Task: estimate the r²SCAN result for La11Pd4Ga9 [Cmmm].
Answer: atomic volume 25.2 Å3/atom

Task: estimate the r2SCAN+U+rVV10 result for Tl2MnAuBr6 [P1].
Answer: atomic volume 29.6 Å3/atom

Task: estimate the r2SCAN+rVV10 result for CaIn2SnBr6 [R3].
Answer: atomic volume 34.9 Å3/atom

Q: What does r2SCAN+U+rVV10 give for AgMnBrCl6 [C2]?
A: The atomic volume is 28.8 Å3/atom.

Task: estimate the r2SCAN+U result for RbCoOs2O8 [C2/m].
Answer: atomic volume 16.6 Å3/atom

Task: estimate the r²SCAN result for Eu3S2F4 [I4/mmm].
Answer: atomic volume 17.1 Å3/atom

Q: What does r²SCAN give for KIn4S5Cl [P21/m]?
A: The atomic volume is 24.4 Å3/atom.

Q: What does r²SCAN give for LaPtAs [I41md]?
A: The atomic volume is 22.7 Å3/atom.

Task: estimate the r²SCAN result for Y7GaS5 [Cmcm].
Answer: atomic volume 22.7 Å3/atom

Q: What does r²SCAN give for YNi2B [P6222]?
A: The atomic volume is 13.4 Å3/atom.

Task: estimate the r2SCAN+rVV10 result for La6IrTe2 [P-62m].
Answer: atomic volume 30.4 Å3/atom

Q: What does r²SCAN give for La2Ga3Si2 [C2/m]?
A: The atomic volume is 21.9 Å3/atom.